Computed values

Formula; Space group; System; Functional; Remark; Result; experiment
rhombohedral Zn5Se4Te; R3m; -; Stillinger-Weber (force field); without LO-TO splitting; highest zone-center phonon 329 cm⁻¹; -
tetragonal HfNbCN; P4/mmm; -; DFT (PBE); -; density of states within about 0.4 eV of the Fermi level 0.345 states/eV per atom; -
LiCa2Mg2B3N6; Fmmm; -; DFT (PBEsol); -; electron effective mass 0.38 electron masses; -
hexagonal Mg3ZnIn2; P-62m; B_i×, 36-atom simulation cell; r2SCAN meta-GGA; -; density of states within about 0.4 eV of the Fermi level 0.368 states/eV per atom; -
Pd; -; H_i×, 27-atom supercell, referenced to the pure elements; TPSS; doubtful: it includes the strain energy of another functional's geometry; formation energy 0.1 eV; -
orthorhombic Sb2Se3; Pnma; atomically thin sheet, 4 layers thick; r2SCAN+rVV10; -; electron affinity 4.2 eV; Sb2Se3 (Pnma): electron affinity 4.15 eV
monoclinic VNbO4; P2_1/c; (010) facet, t_film = 9.4 Å; DFT (PBEsol); -; "density of states within about 0.2 eV of the Fermi level 0.420 states/eV per atom; spin polarisation near the Fermi level 93.69 %; largest spin moment on one atom 1.437 μB"; -
Tl2O; R-3m; sheet, 1 layer; PBEsol+D3(BJ); -; ionization energy 4.7 eV; -
orthorhombic V2SeS; Pmmn; (100) facet, t_film = 4.8 Å; DFT (PBEsol); -; density of states within about 0.2 eV of the Fermi level 0.756 states/eV per atom; -
trigonal Ni2SbPS6; P31m; Cu_Ni, dopant: Cu, 25%; r2SCAN meta-GGA; doubtful: the moment doesn't fit the electron count, so bands are partly filled on this k-mesh; "net spin moment of the cell 3.875 μB; largest spin moment on one atom 0.894 μB"; -
YBi3O4Cl4; -; atomically thin sheet; DFT (PBEsol); -; formation energy -1.8 eV per atom; -
rhombohedral InGaSSe; R3m; atomically thin sheet, 1 ML; LDA (VWN); -; theoretical smallest direct gap 1.190 eV; -
hexagonal Ag2BC; P-6m2; -; DFT (PBEsol); -; density of states within about 0.4 eV of the Fermi level 0.195 states/eV per atom; -
hexagonal Hg3AsSe3SI; P6_3mc; atomically thin sheet, 1 ML; r2SCAN+D3(BJ); -; hole mass (harmonic mean over directions) 0.528 m_e; -
CaCdBr4; C2/m; sheet, 2 layers; DFT-LDA; -; cleavage energy 0.1 J/m²; -
In3AlGa2P3As3; Cm; (010) surface, 18.3 Å film; DFT (PBEsol); -; ionization energy 4.9 eV; -